Simulation summary

- RbNa₂Bi (Pmmn, orthorhombic), (100)-oriented surface, 10.9 Å film: HSE06 calculated lowest direct band-gap energy E_dir 0.706 eV
- TlBr (P6₃/mmc, hexagonal), (101̄0)-oriented surface, 11.6 Å film: HSE06 calculated lowest direct band-gap energy E_dir 3.260 eV [expt.: bulk TlBr (Pm-3m): smallest direct gap = 3.02 eV]
- GeBiTe₃ (P3̄1m, trigonal), sheet, 2 layers: GW (G₀W₀@r²SCAN) calculated lowest direct band-gap energy E_dir 1.708 eV
- AuSnSbTe₃ (P2₁/m, monoclinic), (010)-oriented surface, 4.3 Å film: HSE06 calculated lowest direct band-gap energy E_dir 1.275 eV
- HgGeS (P3m1, trigonal): r2SCAN calculated lowest direct band-gap energy E_dir 1.683 eV
- BaZnTiSe₄ (P4/nbm, tetragonal), (100)-oriented surface, 12.2 Å film: vdW-DF-cx calculated lowest direct band-gap energy E_dir 1.747 eV
- BaCF (C2/m, monoclinic), (010)-oriented surface, 4.3 Å film: HISS calculated lowest direct band-gap energy E_dir 4.782 eV
- Bi₂InS₄I (C2/m, monoclinic), (010)-oriented surface, 7.9 Å film: r2SCAN calculated lowest direct band-gap energy E_dir 2.582 eV
- ordered Mg₀.₄Zn₀.₆S (I4̄m2, tetragonal), (100)-oriented surface, 7.7 Å film: r2SCAN calculated lowest direct band-gap energy E_dir 3.277 eV
- NaLiZnSe₂ (C2/m, monoclinic), (010)-oriented surface, 4.0 Å film: HSE06 calculated lowest direct band-gap energy E_dir 3.379 eV
- Ba3Y2O6 (I4/mmm), (101) surface, 4.3 Å film: HSE06 calculated lowest direct band-gap energy E_dir 3.626 eV
- NaGaAs (C2/m), (001) surface, 7.1 Å film: TASK calculated lowest direct band-gap energy E_dir 1.765 eV